Crystal & Space group & Theory & Result & experiment \\
\hline
InCr$_{3}$VTe$_{8}$ & R3m & r2SCAN+rVV10 & magnetic moment on the chromium atom 3.11 Bohr magnetons; magnetic moment on the vanadium atom 1.98 Bohr magnetons & - \\
Cs$_{2}$UNp$_{2}$S$_{6}$ & C2/m & r2SCAN+rVV10 & magnetic moment on the uranium atom 2.07 Bohr magnetons; magnetic moment on the neptunium atom 3.56 Bohr magnetons & - \\
BaCa$_{5}$ & Cm & r2SCAN meta-GGA & magnetic moment on the barium atom 0.05 Bohr magnetons & - \\
Nb$_{2}$CoRu$_{5}$B$_{2}$ & P4/mbm & r2SCAN meta-GGA & magnetic moment on the cobalt atom 2.35 Bohr magnetons & - \\
MnCo2Ru & P4/mmm & r2SCAN meta-GGA & magnetic moment on the manganese atom -3.55 Bohr magnetons; magnetic moment on the cobalt atom 1.85 Bohr magnetons; magnetic moment on the ruthenium atom 0.92 Bohr magnetons & - \\
Zn2PaPuO8 & Cmmm & r2SCAN meta-GGA & magnetic moment on the plutonium atom 1.03 Bohr magnetons & - \\
NbCo$_{4}$Ir & F$\bar{4}$3m & r2SCAN meta-GGA & magnetic moment on the niobium atom -0.33 Bohr magnetons; magnetic moment on the cobalt atom 1.96 Bohr magnetons; magnetic moment on the iridium atom 0.53 Bohr magnetons & - \\
Np6PuN12 & R-3 & r2SCAN meta-GGA & magnetic moment on the neptunium atom 1.84 Bohr magnetons; magnetic moment on the plutonium atom 2.93 Bohr magnetons & - \\
CoPd$_{3}$ & Pmm2 & r2SCAN meta-GGA & magnetic moment on the cobalt atom 2.33 Bohr magnetons & CoPd3 (phase not stated): ordered moment 2 μB (for Co, neutron diffraction) \\
NaCrAsO & Pmma & r2SCAN meta-GGA & magnetic moment on the chromium atom 2.02 Bohr magnetons; magnetic moment on the arsenic atom -0.27 Bohr magnetons; magnetic moment on the oxygen atom -0.10 Bohr magnetons & - \\
EuZnIO6 & P312 & r2SCAN meta-GGA & magnetic moment on the europium atom 6.01 Bohr magnetons; magnetic moment on the oxygen atom -0.03 Bohr magnetons & - \\
PbUF$_{7}$ & P$\bar{1}$ & r2SCAN+rVV10 & magnetic moment on the uranium atom 0.87 Bohr magnetons & - \\
Ag$_{2}$MnF$_{6}$ & P4$_{2}$/mnm & r2SCAN+U & magnetic moment on the silver atom -0.04 Bohr magnetons; magnetic moment on the manganese atom 2.64 Bohr magnetons & - \\
TlAgPuBr$_{6}$ & P$\bar{3}$1c & r2SCAN+rVV10 & magnetic moment on the plutonium atom 4.07 Bohr magnetons; magnetic moment on the bromine atom -0.04 Bohr magnetons & - \\
ScMn$_{2}$ & Cmcm & r2SCAN meta-GGA & magnetic moment on the scandium atom 0.04 Bohr magnetons & - \\
VFeRu & P-3m1 & r2SCAN meta-GGA & magnetic moment on the vanadium atom -0.36 Bohr magnetons; magnetic moment on the ruthenium atom 0.49 Bohr magnetons & - \\